Compound, Space group, System, Functional, ΔE_sub [eV]
Nb5Si3, #69, "Sr-for-Nb substitution (Sr_Nb) (site 1 of 3), 1 in 20", SevenNet-0 (machine-learned potential), 4.13